First-principles data

DFT-PBEsol run on AgFe2SbTe4 (space group #121) (remark: not the ground state) finished: total magnetic moment per atom = 0.71 μ_B/atom
optB86b-vdW run on Ru5Co7 (space group P3m1) finished: total magnetic moment per atom = 0.82 μ_B/atom
LDA (VWN) run on Ni, (110) plane strained biaxially by +1.5%, remaining dimensions unchanged finished: total magnetic moment per atom = 0.60 μ_B/atom; vs experimental value: unstrained Ni (Fm-3m): saturation moment per atom 0.606 μB (extrapolated to 0 K)
DFT-r2SCAN run on LuMn2Ge2 (space group I4/mmm) finished: total magnetic moment per atom = 1.43 μ_B/atom